First-principles data

AlCaF6Li (space group #149), (11-20) surface, slab thickness = 5.0 Å; PBE0@PBE; electron affinity χ 1.4 eV
PbSn4Te5 (space group I4/mmm), Sb substituting for Sn (site 2 of 2), 12.5% Sb; SCAN (remark: doubtful); total spin moment per cell 0.258 Bohr magnetons; maximum local spin moment 0.057 Bohr magnetons
AuIn4Ir (space group #166), (11-20) surface, slab thickness = 4.6 Å; GGA-PBE; surface energy σ 0.7 J m-2
Al2Ga9InN12 (space group #8), neutral Al on the Ga site (site 4 of 6), 24-atom supercell, referenced to the pure elements; PET-MAD-S 1.6 (machine-learned potential); ΔEf -1.9 eV
Cs3I4La3Si2 (space group #9), Hf atom occupying a La lattice site (site 1 of 3), 1 out of 6; GGA-PBE; total spin moment per cell 1 Bohr magnetons; maximum local spin moment 0.136 Bohr magnetons
HfO12Pb4Sn2Ti (space group #107); GGA-PBEsol; formation energy from the elements -2.0 eV per atom
MoTe2, 2D sheet; HSE; ionization potential 5.2 eV
RbAsO2 (space group Pbcm); PW91 (remark: doubtful: it includes the strain energy of another functional's geometry); formation energy from the elements -1.5 eV per atom
rock-salt ZnO (space group Fm-3m); HSE06@PBE; computed bandgap 2.7 eV [lab value: ZnO (phase not stated): band gap = 3.37 eV (intrinsic ZnO)]
In3GaAs4 (space group P-43m), neutral In-on-As antisite, 32-atom cell; GGA-PBE (remark: doubtful); total spin moment per cell 0.190 Bohr magnetons; maximum local spin moment 0.013 Bohr magnetons
TiTa2NbC4 (space group Cmmm), B substituting for C (next to 1 Nb, 4 Ta and 1 Ti), 12.5% B; r²SCAN; unit-cell parameter a 6.306 angstrom; b-axis length 8.900 angstrom; lattice parameter c 3.153 angstrom; average bond length at the dopant site (6 nearest neighbors) 2.238 angstrom; relative change in mean atomic volume 1.098 %
Zn5S4Se (space group Cm), (010) surface, 3.8 Å film; GGA-PBEsol; ionization potential 6.0 eV
Hf6Al2CN (space group C2/m); GGA-PBEsol; shortest interatomic contact 2.223 angstrom
SrCu2O3 (space group Pmmn), (100) surface, 5.9 Å film; GGA-PBEsol; mean nearest-neighbour distance 2.003 angstrom; extent of the slab's atomic coordinates along the surface normal 4.061 angstrom; shortest interatomic contact 1.863 angstrom
AlBN2 (space group #8); PET-MAD-S 1.6 (machine-learned potential); volume per atom 9 Å³ per atom
NbS6SnV (space group #8), neutral missing S atom (next to 2 Nb and 1 Sn), supercell size: 27 atoms; DFT-LDA; electronic DOS in a window of about ±0.4 eV centered on the Fermi energy 0.504 states/eV per atom; spin polarisation in the vicinity of the Fermi level 5.65 %; total spin moment per cell 0.478 Bohr magnetons; maximum local spin moment 0.363 Bohr magnetons
wurtzite CSi, (10-10) surface, 5.3 Å layer with hydrogen surface passivation; r²SCAN; surface energy referenced to the bulk and molecular H2 0.007 J m-2
corundum-type In2O3 (space group R-3c), (0001) surface, 9.8 Å film; GGA-PBE; ionization potential 6.4 eV [lab value: In2O3 (Ia-3): ionisation energy = 8.15 eV]
α-CaH2, neutral missing H atom (11-fold site), in the hydrogen-rich limit, using a cell of 48 atoms; GGA-PBE; ΔEf 1.2 eV
GeSn3 (space group #156); r²SCAN; formation energy from the elements 0.1 eV per atom
GeHfSi3Ti (space group #5), (100) surface, slab thickness = 8.6 Å; PET-OMat-S (machine-learned potential); surface energy σ 1.5 J m-2
Cd4HgS5 (space group #8), Cl atom occupying a S lattice site (site 3 of 5), 1 out of 15; GGA-PBE; ΔE_sub 0.0 eV
As2P4Zn3 (space group #215); GGA-PBE; formation energy from the elements 0.1 eV per atom
Au3AsS3 (space group R3c), Sb substituting for As, 1 in 4; GGA-PBE; computed largest eigenvalue gap in the neighborhood of the Fermi level 1.186 eV; computed E_gap (HOMO-LUMO) 1.186 eV
PtGe2 (space group Pnnm), (010) surface, 12.4 Å film; GGA-PBEsol; electronic DOS in a window of about ±0.2 eV centered on the Fermi energy 0.429 states/eV per atom
PdPtS2 (space group #25); PET-OMAD-S (machine-learned potential); formation energy from the elements -0.4 eV per atom
2H-WTe2 (space group P63/mmc), S substituting for Te, 1 in 16; DFT-LDA (remark: doubtful: it includes the strain energy of another functional's geometry); ΔE_sub -1.4 eV
GaIn2N3 (space group #156); r²SCAN; unit-cell parameter a 3.420 angstrom; lattice parameter c 8.429 angstrom
Ca2ClN (space group #166), (11-20) surface, slab thickness = 7.2 Å; GGA-PBE (remark: doubtful: it includes the strain energy of another functional's geometry); surface energy σ 1.0 J m-2
C7NbTa6 (space group #71), Hf atom occupying a Ta lattice site (site 3 of 3), x_Hf = 16.7%; r2SCAN+rVV10; electronic DOS in a window of about ±0.4 eV centered on the Fermi energy 0.292 states/eV per atom
L12 Pt3V, W atom occupying a vanadium lattice site, 1 out of 8; MACE-MPA-0 (machine-learned potential); ΔE_sub 1.1 eV
hexagonal diamond Sn (space group #194), (10-10) surface, 8.0 Å layer with hydrogen surface passivation; PBE+D3(BJ); ionization potential 4.6 eV